GGA-PBEsol run on wurtzite GaN with B on 8.33% of the cation sites, (0001) film at 0% biaxial strain, one quasi-random Ga44B4N48 cell, uniform polarization reversal through the layered hexagonal structure finished: Psp (half the switching charge along c) = 137.9 μC/cm2
rev-vdW-DF2//r2SCAN+rVV10 run on a-Si₃N₄ with an areal density of 4.3 per nm² for NH₂ and 4.3 per nm² for NH, reaction Ru(tmm)(CO)3 → Ru(tmm)(CO)2* + CO (Ru(tmm)(CO)3 = tricarbonyl(trimethylenemethane)ruthenium) at a full inhibitor layer of hexafluoroacetylacetone (enol) (bound by Hhfac + NH2* → C5HO2F6* + NH3; 1.7 per nm²), 1.16 nm² periodic slab model (remark: not checked against measurements; its edge-sharing tetrahedra may be unusually reactive; one patch of a glass that a learned potential made; the slab has a lower form) finished: final-state energy with products adsorbed, relative to reactants at infinite separation = 1.89 eV, E(separated products) − E(separated reactants) = 1.48 eV
r2SCAN+rVV10//rev-vdW-DF2 run on the reaction SiH2N(CH3)2* → N(CH3)2* + SiH2* on Si-terminated PtSi(011) (axes b < a < c) (remark: not checked against measurements) finished: reaction energy at infinite separation of the adsorbed species = 0.06 eV
rev-vdW-DF2//r2SCAN+rVV10 run on clean TiN(100) surface, MoOCl4 adsorbed on a full inhibitor layer of butylphosphonic acid (bound by BuPO3H2 → PC4H10O3* + ½ H2; 5.6 per nm²), 1.78 nm² periodic slab model (remark: not checked against measurements; the adsorbed precursor is ionized, so this holds only at about one per cell) finished: molecular adsorption energy (negative if bound) = -1.19 eV
r2SCAN-D4//ωB97X-D3(BJ) run on the gas-phase dissociative electron attachment e⁻ + WF6(NMe3) → WF5(NMe3) + F⁻ (remark: not checked against measurements) finished: thermodynamic threshold (T = 0 K) = 0.93 eV
r2SCAN-D4//ωB97X-D3(BJ) run on gas-phase dissociation InF3(PMe3) → InF2(PMe3) + F (remark: not checked against measurements) finished: bond dissociation energy D_0 = 4.75 eV
ωB97M-V//r2SCAN+rVV10 run on amorphous HfO2 with 6.7 OH per nm², reaction O-H* + Hf(NMe2)4 → O-Hf(NMe2)3* + HNMe2 (Hf(NMe2)4 = tetrakis(dimethylamido)hafnium) at a full inhibitor layer of butylphosphonic acid (bound by BuPO3H2 + OH* → PC4H10O3* + H2O; 3.3 per nm²), 1.19 nm² cell (remark: not checked against measurements; one patch of a glass that a learned potential made) finished: final-state energy with products adsorbed, relative to reactants at infinite separation = 0.83 eV, E(separated products) − E(separated reactants) = -0.26 eV
r2SCAN-D4//rev-vdW-DF2 run on solid Pd(C8H8F6NO2)2 (C8H8F6NO2 has SMILES COCCN=C(C=C([O-])C(F)(F)F)C(F)(F)F), molecular crystal, space group P-1, 2 formula units per primitive cell, an ordered model of a disordered crystal (remark: the same calculation in rev-vdW-DF2 missed its lab check on differences between like compounds) finished: vibrationless sublimation energy Δ_subE at 0 K = 134.6 kJ/mol, ΔH_sub(298 K) estimated as ΔE_static − 2RT = 129.7 kJ/mol, D4 term of the sublimation energy excluding zero-point and thermal effects = 85.1 kJ/mol
r²SCAN run on hexagonal layered AlN with the atomic layers fixed flat, film constrained in plane to the (0001) net of the wurtzite phase, equibiaxial strain 0% (remark: the same calculation in HSE06 missed its lab check) finished: calculated band gap = 4.32 eV
rev-vdW-DF2 run on CH₂NH₂* → CHNH₂* + H* on the Si-terminated NiSi₂(111) surface finished: C-H bond length in the transition state (breaking bond) = 1.79 angstrom, imaginary frequency of the transition state (magnitude, rigid slab) = 744 cm-1, Q_ads^TS (Bader, net) = -0.73 e, ZPE correction to the forward barrier = -0.17 eV
HSE run on Hf₀.₂₅Zr₀.₇₅O₂ with the tetragonal P42/nmc structure, fully relaxed, single Zr₂₄Hf₈O₆₄ SQS (remark: the same calculation in r2SCAN+rVV10 missed its lab check) finished: tr(ε^S)/3 (static, relative) = 56.9, lowest principal static dielectric constant at constant strain = 18.0, ε2^S (static, ε1^S ≤ ε2^S ≤ ε3^S, principal values) = 76.3, maximum principal value of the clamped static dielectric tensor (constant strain) = 76.4
LAK ΔSCF on r2SCAN geometries run on indium zinc oxide (amorphous, 2 In per 1 Zn), In atom (neighbours O at 2.12, 2.18, 2.23, 2.28 and 2.30 Å; H at 1.91 Å; nearest metal In at 3.15 Å; 1.91 Å from the defect) at interstitial H (charge -1; as H on metal; nearest metals In at 1.9 Å, In at 1.9 Å, In at 3.0 Å, In at 3.1 Å and In at 3.4 Å) (remark: not checked against measurements; a learned potential made the glass; the structure isn't a minimum in HSE06; usually not the lowest form at this charge; without the cell's charged background, about 0.2 eV higher per unit of positive charge) finished: In 3d binding energy relative to the average for indium in the defect-free film = -0.15 eV
rev-vdW-DF2 run on SiClCH₂CHCH₂ adsorbed on CoSi(100) exposing both Co and Si atoms finished: minimum bond length from adsorbed-species carbon to surface cobalt = 2.06 angstrom, minimum bond length from adsorbed-species silicon to surface cobalt = 2.28 angstrom, shortest silicon-silicon bond from adsorbate to surface = 2.65 angstrom, minimum bond length from adsorbed-species chlorine to surface cobalt = 2.48 angstrom, longest intra-adsorbate C-C bond length = 1.50 angstrom, intra-adsorbate C–Si bond length = 1.93 angstrom
HSE06-D3(BJ)//r2SCAN+rVV10 run on H-terminated Si(001)-(2×1) apart from the reaction site, with one As atom in the nearest equivalent top-layer site not bonded to the reaction site, reaction Si2H6(g) → SiH3* + SiH3* (dissociative adsorption) at the two atoms of one dimer (bare Si and bare Si), hydrogen-free arsenic atom, 2.36 nm² lateral cell (remark: r2SCAN+rVV10 missed its lab check on barriers) finished: activation barrier relative to the adsorbed state = 0.59 eV, ETS relative to separated reactants = -0.07 eV, reverse activation barrier Ea(rev) = 2.82 eV, overall energy barrier (largest rise from any state to a later one) = 0.59 eV
HSE run on an O vacancy with added F near the interface of amorphous Al2O3 on bixbyite In2O3(001), 2.4 Å into the bixbyite In2O3 from interface 1 (remark: one site in one model; not checked against measurements) finished: energy gain on capture of a free F atom (positive if bound) without change of the charge state +1 = 5.78 eV, E_bind referenced to a free F atom (Fermi energy at the VBM of bixbyite-phase In₂O₃, positive if favorable) = 2.92 eV, binding energy with respect to free atomic fluorine for a mid-gap Fermi level in bixbyite-type In₂O₃ (positive means favourable) = 4.22 eV, binding energy relative to an isolated F atom with the Fermi level at the conduction band minimum of bixbyite In₂O₃ (positive = bound) = 5.52 eV
r2SCAN+rVV10 run on borophosphosilicate glass (Si₂₈B₆P₄O₇₅, B:P:Si = 3:2:14), reaction P-O + NH3 → P-NH2 + H-O of one molecule with one P-O bond, for one 1.57 Å bond taken as typical, with O (linking 1 P and 1 Si at 138°) displaced from the attacked P (4-fold coordinated by O) (remark: the glass is a bond-switching model; the highest of 2 saddles; the H passes by way of another atom; a higher saddle may lie on the way) finished: calculated Γ-point band gap of the cell at the transition state = 4.79 eV
harmonic transition-state theory on RPBE//rev-vdW-DF2 run on reaction RhCp(CO)2* + H* → Rh(CO)2* + CpH* on Rh(111) (remark: the path may rise further; only an estimate, as no saddle converged) finished: 200 °C forward rate constant per site at unit coverages, log10(k/s⁻¹) = 5.4, 300 °C forward rate constant per site at unit coverages, log10(k/s⁻¹) = 6.5, 400 °C forward rate constant per site at unit coverages, log10(k/s⁻¹) = 7.4, log10 of the reverse rate constant in s⁻¹ at 300 °C, per site at unit coverages = 10.8
harmonic transition-state theory on optB88-vdW//rev-vdW-DF2 run on SiH₃N(CH₃)₂* → N(CH₃)₂* + SiH₃* on Ni-terminated δ-Ni₂Si(100) (b < a < c) (remark: the same calculation in rev-vdW-DF2 missed its lab check on barriers; it probably has a faster way to split) finished: log10 of the forward rate coefficient in s⁻¹ at 200 °C = 3.4, log10 of the forward rate coefficient in s⁻¹ at 300 °C = 5.1, log10 of the forward rate coefficient in s⁻¹ at 400 °C = 6.3, log10 of the reverse rate constant in s⁻¹ at 300 °C, per site at unit coverages = 3.7, reactive sticking coefficient at 300 °C (log10) = 0.0
HSE run on interstitial H near the interface of amorphous Al2O3 on amorphous InGaZn4O7, 1.5 Å into the amorphous Al2O3 from interface 2, bonded to 1 O at charge +1, bonded to 2 In at charge -1 (remark: one site in one model; one charge is only metastable; its depth differs with its charge; this method missed its lab check) finished: thermodynamic transition level ε(+1/-1) relative to the valence band maximum of amorphous InGaZn₄O₇ = 3.33 eV, conduction band minimum of amorphous InGaZn₄O₇ minus the (+1/-1) charge transition level = -0.86 eV, thermodynamic transition level ε(+1/-1) relative to the valence band maximum of amorphous Al₂O₃ = 3.35 eV, conduction band minimum of amorphous Al₂O₃ minus the (+1/-1) charge transition level = 2.09 eV
HSE06 + Boltzmann transport with a constant mean free path run on δ-HfN, structure optimized with r2SCAN (remark: the same calculation in r2SCAN missed its lab check) finished: apparent carrier concentration from the magnitude of the mean Hall coefficient at 295 K = 5.29 ×10²² cm⁻³, Hall mobility per nanometre of carrier mean free path (T = 295 K) = 1.78 cm2/V·s
r2SCAN-D4//PBE0-D3(BJ) run on gas-phase reaction Ti(OH)4 → Ti(OH)3 + OH (remark: not checked against measurements) finished: ΔH_diss(298 K) of the bond = 453.9 kJ/mol
RPBE//rev-vdW-DF2 run on reaction Ru(Me-amd)2* → Ru(Me-amd)* + Me-amd* on Ru(10-11), Me-amd: N,N'-dimethylacetamidinate (remark: a much lower path may exist; DFT didn't follow the whole path) finished: energy barrier for the surface reaction from the adsorbed initial state = 1.40 eV
RPBE run on Si in Fd-3m, ordered alloy with Ga on 1 of 16 Si sites, neutral Si15Ga cell of symmetry F-43m, in tension along [111], other stresses relaxed finished: true tensile stress σ at ε = 1% = 1.24 GPa, true tensile stress σ at ε = 2.5% = 3.19 GPa, true tensile stress σ at ε = 5% = 6.56 GPa, true tensile stress σ at ε = 7.5% = 9.84 GPa, true tensile stress σ at ε = 10% = 12.8 GPa, true tensile stress σ at ε = 12.5% = 15.2 GPa
LAK on r2SCAN geometries run on amorphous In-Ga-Zn-O (In:Ga:Zn = 10:1:1), In atom (bonded to 4 O and 1 H; to 5 O without the defect; 2.15 Å from the defect) at an O vacancy holding one H (charge +1; as H on metal; the missing O was bonded to 2 In, 1 Ga and 1 Zn; nearest metals In at 2.1 Å, Zn at 2.2 Å, In at 2.2 Å, Ga at 2.4 Å and In at 3.6 Å) (remark: such values missed their lab check, which had only other elements; a learned potential made the glass) finished: C_Q(¹¹⁵In) = 278 MHz
scalar-relativistic LDA run on isolated neutral Br–Pt atom pair, state: lowest found, energy reference: free atoms (remark: not checked against measurements; lacks spin-orbit coupling, which matters here) finished: interaction potential at an internuclear distance of 1.8 Å = -0.578 eV, interaction potential at an internuclear distance of 2 Å = -3.550 eV, interaction potential at an internuclear distance of 2.2 Å = -4.220 eV
LAK on r2SCAN geometries run on amorphous In-Ga-Zn oxide (In:Ga:Zn = 2:1:3), O atom (of those within 4 Å) whose 1s level changes most at an O vacancy (charge +2) (remark: such values missed their lab check; a learned potential made the glass; some sites include a lasting rearrangement of the glass) finished: average absolute ¹⁷O quadrupole coupling constant C_Q for 8 sites = 2.21 MHz, smallest magnitude of C_Q = e²qQ/h for ¹⁷O among 8 sites = 1.29 MHz, ¹⁷O C_Q magnitude (max of 8 sites) = 4.26 MHz, SD (1σ) of abs(C_Q) for ¹⁷O over 8 sites = 1.04 MHz
a collision-limit estimate on ωB97M-V//PBE0-D3(BJ) run on gas-phase reaction Zn(acac)2(PMe3) → Zn(acac)2 + PMe3, acac: acetylacetonato (remark: not checked against measurements) finished: log10(k∞,max/s⁻¹) at 200 °C = 12.6
r2SCAN on r2SCAN+rVV10 geometries run on non-crystalline Si₂N₂O, reaction Si-N + NH3 → Si-NH2 + H-N of one molecule with one Si-N bond, attack on the Si of an SiN4 unit at one 1.79 Å bond chosen for a low saddle point, leaving N shared by 3 Si at 93° and 156° to that bond (remark: the same calculation in r2SCAN+rVV10 missed its lab check on reaction energies; a learned potential made the glass) finished: ΔEr with respect to the isolated gas molecule and the empty glass host (exothermic if < 0) = -0.32 eV
r²SCAN run on one additional K atom in an amorphous SiO₂ network carrying one OH group per six Si atoms, charge q = +1, average of all cells (remark: the glass is a bond-switching model) finished: Bader charge on the potassium (K) atom before migration = 0.91 e, total spin moment at the initial state (IS) of the hop = 0 Bohr magnetons, distance from K to its nearest atom at the start of migration = 2.69 angstrom, distortion energy of the amorphous matrix in the initial state of migration = 0.36 eV
ωB97X-D3(BJ) run on gaseous Al(SiMe3)Cl, name: chloro(trimethylsilyl)aluminium finished: Hirshfeld atomic charge of Al = 0.23 e, Hirshfeld charge on the trimethylsilyl ligand = 0.01 e, Hirshfeld atomic charge of Cl = -0.25 e, Hirshfeld Nα − Nβ for the Al atom = 0.70, Hirshfeld spin population on the trimethylsilyl ligand = 0.23, Hirshfeld Nα − Nβ for the Cl atom = 0.07
r2SCAN+rVV10 run on a single Ru adatom on Co(0001) with Mo in a quarter of its top layer (remark: not checked against measurements; functionals disagree on its spin; the added element's arrangement is assumed) finished: adatom migration barrier for hopping in the most favourable direction = 0.261 eV
DD-r2SCAN run on 4H-SiC, N-vacancy pair (NC–VC), lowest-energy configuration for each charge state (remark: not checked against measurements) finished: lowest principal value of the elastic dipole tensor for q = +1, EF = E_VBM (positive = expansive) = -15.3 eV, P2 (principal elastic dipole components ordered P1 ≤ P2 ≤ P3, positive = expansive), q = +1, EF = E_VBM = -14.8 eV, largest principal value of the elastic dipole tensor in charge state +1 with the Fermi level at the VBM (positive for lattice expansion) = 9.1 eV